LiMnCrO₄ (space group P4₁22) / r2SCAN+U / mass density: 4.30 g/cm^3 / energy above the convex hull of competing phases: -38 meV atom⁻¹
Sc₃GaZr₃O₁₂ (space group R3) / r2SCAN / mass density: 5.17 g/cm^3 / energy above the convex hull of competing phases: 17 meV atom⁻¹ / cohesive energy Ec: 7.03 eV atom⁻¹
NaYAg₃Sc₃S₈ (space group R-3m) / r2SCAN / mass density: 4.29 g/cm^3 / cohesive energy Ec: 4.67 eV atom⁻¹
MgGeTeO6 (space group P312) / r2SCAN / mass density: 5.47 g/cm^3 / energy above the convex hull of competing phases: -2 meV atom⁻¹ / cohesive energy Ec: 4.56 eV atom⁻¹
CaNiAl₄Ge₂ (space group R-3m) / r2SCAN / mass density: 3.86 g/cm^3 / energy above the convex hull of competing phases: 32 meV atom⁻¹ / density of states at the Fermi level: 0.38 per eV per atom
Rb₃LiF₄ (space group R-3c) / r2SCAN+rVV10 / mass density: 3.73 g/cm^3 / energy above the convex hull of competing phases: 33 meV atom⁻¹ / cohesive energy Ec: 3.91 eV atom⁻¹
Hf₂Ta₂C₂AsP (space group P6₃mc) / r2SCAN / mass density: 12.14 g/cm^3 / energy above the convex hull of competing phases: 25 meV atom⁻¹ / cohesive energy Ec: 7.26 eV atom⁻¹ / density of states at the Fermi level: 0.159 per eV per atom
MgZr₂H₆ (space group P-3m1) / PBEsol / mass density: 4.43 g/cm^3 / energy above the convex hull of competing phases: 27 meV atom⁻¹ / density of states at the Fermi level: 0.15 per eV per atom
In₂AsTe (space group R-3m) / r2SCAN / mass density: 6.86 g/cm^3 / energy above the convex hull of competing phases: 122 meV atom⁻¹ / cohesive energy Ec: 2.80 eV atom⁻¹ / density of states at the Fermi level: 0.20 per eV per atom
Ga₄SnSb₃ (space group I-42m) / r2SCAN / mass density: 5.48 g/cm^3 / energy above the convex hull of competing phases: 48 meV atom⁻¹ / cohesive energy Ec: 2.91 eV atom⁻¹ / density of states at the Fermi level: 0.33 per eV per atom
WMoS₄ (space group P-6m2) / r2SCAN+rVV10 / mass density: 6.18 g/cm^3 / energy above the convex hull of competing phases: 8 meV atom⁻¹ / cohesive energy Ec: 5.40 eV atom⁻¹
ScAlO3 (space group C2/m) / r2SCAN / mass density: 3.55 g/cm^3 / energy above the convex hull of competing phases: 30 meV atom⁻¹ / cohesive energy Ec: 6.78 eV atom⁻¹ [measured: ScAlO3 (perovskite, Pnma): density = 4.28 g/cm³]